DFT results

Compound & Case & Theory & Remark & ETS (vs. free gas + empty glass) [eV] & Activation energy relative to the molecule's lowest-energy state next to the bond [eV] \\
\hline
a-SiO2 (normal density, bond-switching model) & reaction Si-O + HCl → Si-Cl + H-O of one molecule with one Si-O bond, one scissile bond of 1.64 Å selected for a low-lying transition state, with 4 O around the target Si and 2 Si around the leaving O, whose other bond is at 113° to it & PBE0-D3(BJ) on r²SCAN+rVV10 geometries & barely checked against measurements; the glass is a bond-switching model; probably about 0.2 eV too low, to judge by coupled cluster on molecules & 0.74 & 1.03 \\